Computed values

According to DD-PBE0 on HSE06 geometries, Si on In's site next to Zn on In's site in bixbyite In2O3 [Ia-3] (charge +1, spin 1/2, on the In site with 6 O at a mean 2.19 Å and the In site with 6 O at a mean 2.19 Å, about C1 symmetry, nucleus: In with 6 O at 2.12 to 2.33 Å, 2.12 Å from the atom with the most spin) (remark: a lower, rearranged state exists) has a ¹¹⁵In nuclear quadrupole coupling constant of -85.5 MHz and an atomic spin population (Voronoi partitioning) of -0.009 electrons.
According to r2SCAN+rVV10//rev-vdW-DF2, Al(acac)(CH3) → Al(CH3) + acac, all adsorbed on Ru(10-11) (acac: acetylacetonate) (remark: the same calculation in rev-vdW-DF2 missed its lab check; the barrier may be too low, as DFT didn't follow the whole path) has a forward activation barrier from the adsorbed reactant of 1.17 eV.